Simulation summary

rhombohedral SmOF, F on the O site (FO), in the growth that favours it most
functional: r2SCAN with HSE06 band edges
ΔEf(q = +1) with the Fermi energy at the VBM: -4.51 eV

Ag2HgSnSe3S (space group Cm, no. 8), Se-site vacancy (VSe), site 2a at 0.65 0 0.22, in the growth that favours it most
functional: r2SCAN+rVV10 with HSE06 band edges
remark: further charges may be stable
ΔEf(q = +2) with the Fermi energy at the VBM: 0.99 eV
ΔEf(q = 0) with the Fermi energy at the VBM: 1.39 eV

Al5As3S3 (space group Pmm2), Pr on Al's site, site 2g at 0 0.35 0.03, in the growth that favours it most
functional: r2SCAN with HSE06 band edges
ΔEf(q = +1) with the Fermi energy at the VBM: 1.40 eV
ΔEf(q = 0) with the Fermi energy at the VBM: 1.47 eV
ΔEf(q = -1) with the Fermi energy at the VBM: 4.02 eV
ΔEf(q = -2) with the Fermi energy at the VBM: 6.35 eV

Cu2ZnGeTe4 (space group I-4, no. 82), F on the Te site (FTe), in the growth that favours it most
functional: r2SCAN+rVV10 with HSE06 band edges
ΔEf(q = -1) with the Fermi energy at the VBM: 2.05 eV

magnesium cadmium selenide MgCd4Se5 (space group I-4, no. 82), Cd-site vacancy (VCd), in the growth that favours it most
functional: r2SCAN+rVV10 with HSE06 band edges
ΔEf(q = +3) with the Fermi energy at the VBM: 1.51 eV
ΔEf(q = +2) with the Fermi energy at the VBM: 1.32 eV
ΔEf(q = 0) with the Fermi energy at the VBM: 2.49 eV
ΔEf(q = -1) with the Fermi energy at the VBM: 2.90 eV
ΔEf(q = -2) with the Fermi energy at the VBM: 4.00 eV

double perovskite Sr2DyNbO6, F on the O site (FO), site 4e at 0.18 0.02 0.27, in the growth that favours it most
functional: r2SCAN with HSE06 band edges
remark: further charges may be stable
ΔEf(q = +1) with the Fermi energy at the VBM: -3.30 eV
ΔEf(q = 0) with the Fermi energy at the VBM: 0.92 eV

niobium palladium selenide Nb2Pd3Se8 (space group Pbam, no. 55), Ti on the Nb site (TiNb), in the growth that favours it most
functional: r2SCAN with HSE06 band edges
ΔEf(q = 0) with the Fermi energy at the VBM: 0.70 eV
ΔEf(q = -1) with the Fermi energy at the VBM: 0.80 eV

scheelite-type BaWO4 (space group I41/a), N on O's site, in the growth that favours it most
functional: r2SCAN with HSE06 band edges
ΔEf(q = +3) with the Fermi energy at the VBM: -1.99 eV
ΔEf(q = +2) with the Fermi energy at the VBM: -1.15 eV
ΔEf(q = 0) with the Fermi energy at the VBM: 2.60 eV
ΔEf(q = -1) with the Fermi energy at the VBM: 5.30 eV